According to DFT (PBE), a (11-20)-oriented surface of Cd2ZnTe3 (cadmium zinc telluride) in P3m1 (6.9 Å thick film) has a calculated E_g^dir of 1.522 eV. At the r2SCAN+D3(BJ) level, a neutral vacant magnesium site (VMg) in S phase (MgCuAl2) (32-atom cell, μ_i = μ_i(pure element)) (remark: doubtful: it includes the strain energy of another functional's geometry) shows a formation energy of 1.64 eV.